Simulation summary

V2WFe4Ga (Pmmm, #47)
functional: r2SCAN meta-GGA
remark: doubtful: the cell and its end members may not have kept one structure
excess enthalpy over a mechanical mixture of Pmmm V3Fe4Ga and Pmmm W3Fe4Ga: -4.140 meV/atom